rev-vdW-DF2 predicts that atomic C adsorbed on Ni/Si-terminated NiSi(111) precovered with 8.6 CO per nm² (slab cell with a surface area of 1.16 nm²) (remark: the surface itself rearranges) has a minimum adsorbate–surface C–Si distance of 1.84 angstrom and a minimum adsorbate–surface C–Ni distance of 2.11 angstrom.

rev-vdW-DF2 gives CH<sub>2</sub> adsorbed on Si-terminated CoSi<sub>2</sub>(111) precovered with 2.7 Co per nm² (slab cell with a surface area of 1.12 nm²) a minimum adsorbate–surface C–Si distance of 1.84 angstrom, a minimum adsorbate–surface C–Co distance of 2.09 angstrom and a d_C–H of the adsorbed species of 1.10 angstrom.